| Compound | Symmetry | System | Functional | Maximum dynamically screened moment of a d shell in the paramagnetic state [μ_B] | Largest instantaneous d-electron local moment [μ_B] |
|---|---|---|---|---|---|
| manganese cobalt silicide Mn₅Co₆Si | Immm, no. 71 | (0 0 1) slab, 11.9-Å-thick slab | PBEsol+DMFT | 3.692 | 3.823 |